{"formula": "Sc₇P₃", "sg": "P6₃mc", "xc": "r2SCAN+SOC", "density of electronic states g(E) within roughly 0.4 eV on either side of the Fermi level [states/eV per atom]": 0.854}
{"formula": "SrAu₂In", "sg": "R3̄m", "case": "magnesium incorporated on the indium sublattice (MgIn), 1 of 8 replaced", "xc": "HSEsol", "density of electronic states g(E) within roughly 0.4 eV on either side of the Fermi level [states/eV per atom]": 0.383}
{"formula": "AuAg4Sn", "sg": "P-1", "xc": "vdW-DF2", "density of electronic states g(E) within roughly 0.4 eV on either side of the Fermi level [states/eV per atom]": 0.287}
{"formula": "ZrCu₄Al₈", "sg": "C2/m", "case": "cadmium incorporated on the aluminum sublattice (CdAl) (12-fold site), 1 of 16 replaced", "xc": "HSE06", "density of electronic states g(E) within roughly 0.4 eV on either side of the Fermi level [states/eV per atom]": 0.263}
{"formula": "Ba₄ZnAl", "sg": "P4/mmm", "case": "neutral interstitial barium (Baᵢ), 24-atom supercell", "xc": "r2SCAN", "density of electronic states g(E) within roughly 0.4 eV on either side of the Fermi level [states/eV per atom]": 0.949}
{"formula": "MoIr₂Al₈", "sg": "Immm", "case": "neutral vacant molybdenum site (VMo), 44-atom supercell", "xc": "r2SCAN+rVV10", "density of electronic states g(E) within roughly 0.4 eV on either side of the Fermi level [states/eV per atom]": 0.211}
{"formula": "Zr3NbAl12", "sg": "P4mm", "case": "neutral Zr-on-Al antisite (site 1 of 8), 64-atom cell", "xc": "r2SCAN", "density of electronic states g(E) within roughly 0.4 eV on either side of the Fermi level [states/eV per atom]": 0.304}
{"formula": "ScHfSb", "sg": "P4/nmm", "case": "neutral antimony-on-scandium antisite defect (SbSc), 24-atom supercell", "xc": "r2SCAN", "density of electronic states g(E) within roughly 0.4 eV on either side of the Fermi level [states/eV per atom]": 0.762}
{"formula": "Nb₃Ta₂N₅", "sg": "Cm", "xc": "AM05", "density of electronic states g(E) within roughly 0.4 eV on either side of the Fermi level [states/eV per atom]": 0.135}
{"formula": "Ba₂CaCu₂ZnO₆", "sg": "P4/mmm", "xc": "r2SCAN", "density of electronic states g(E) within roughly 0.4 eV on either side of the Fermi level [states/eV per atom]": 0.122}
{"formula": "Zr₈C₄O₃", "sg": "C2/m", "case": "neutral vacant oxygen site (VO) (site 1 of 2), 30-atom supercell", "xc": "HSE06", "density of electronic states g(E) within roughly 0.4 eV on either side of the Fermi level [states/eV per atom]": 0.272}
{"formula": "Pd₁₃In₃", "sg": "Amm2", "case": "neutral vacant palladium site (VPd) (site 2 of 7), 32-atom supercell", "xc": "PBEsol", "density of electronic states g(E) within roughly 0.4 eV on either side of the Fermi level [states/eV per atom]": 0.873}
{"formula": "BiP", "sg": "P2/m", "xc": "HSEsol", "density of electronic states g(E) within roughly 0.4 eV on either side of the Fermi level [states/eV per atom]": 0.119}
{"formula": "BaLaBi", "sg": "I4/mmm", "case": "neutral La interstitial, 30-atom cell", "xc": "HSE06", "density of electronic states g(E) within roughly 0.4 eV on either side of the Fermi level [states/eV per atom]": 0.854}
{"formula": "YPtSi", "sg": "Pnma", "xc": "HISS+SOC", "density of electronic states g(E) within roughly 0.4 eV on either side of the Fermi level [states/eV per atom]": 0.291}
{"formula": "SrAgZnSi₂", "sg": "I4̄m2", "case": "indium incorporated on the zinc sublattice (InZn), 1 of 5 replaced", "xc": "v2-sregTM", "density of electronic states g(E) within roughly 0.4 eV on either side of the Fermi level [states/eV per atom]": 0.219}
{"formula": "SrNiSi₃", "sg": "I4mm", "xc": "r2SCAN", "density of electronic states g(E) within roughly 0.4 eV on either side of the Fermi level [states/eV per atom]": 0.309}
{"formula": "InBi", "sg": "P4/nmm", "xc": "optB88-vdW", "density of electronic states g(E) within roughly 0.4 eV on either side of the Fermi level [states/eV per atom]": 0.319}
{"formula": "MgAuCu2", "sg": "I4/mmm", "case": "Pd substituting for Au, 20% Pd", "xc": "WC", "density of electronic states g(E) within roughly 0.4 eV on either side of the Fermi level [states/eV per atom]": 0.305}
{"formula": "TaSn₂SSe₅", "sg": "P3m1", "case": "neutral sulfur-on-selenium antisite defect (SSe) (site 2 of 5), 36-atom supercell", "xc": "optB88-vdW", "density of electronic states g(E) within roughly 0.4 eV on either side of the Fermi level [states/eV per atom]": 0.278}
{"formula": "Ti₂Mo₃Si₄", "sg": "P2₁/c", "case": "germanium incorporated on the silicon sublattice (GeSi) (next to 4 Mo, 1 Si and 4 Ti), 1 of 16 replaced", "xc": "r2SCAN", "density of electronic states g(E) within roughly 0.4 eV on either side of the Fermi level [states/eV per atom]": 0.659}
{"formula": "Y3AgIn3Ge2", "sg": "P31m", "xc": "HSE06", "density of electronic states g(E) within roughly 0.4 eV on either side of the Fermi level [states/eV per atom]": 0.367}
{"formula": "Ca₂CoIn₈", "sg": "P4/mmm", "xc": "LDA", "density of electronic states g(E) within roughly 0.4 eV on either side of the Fermi level [states/eV per atom]": 0.492}
{"formula": "Ta₄Cr₂C₃", "sg": "P3m1", "case": "niobium incorporated on the tantalum sublattice (NbTa) (site 4 of 4), 1 of 16 replaced", "xc": "r2SCAN", "density of electronic states g(E) within roughly 0.4 eV on either side of the Fermi level [states/eV per atom]": 0.414}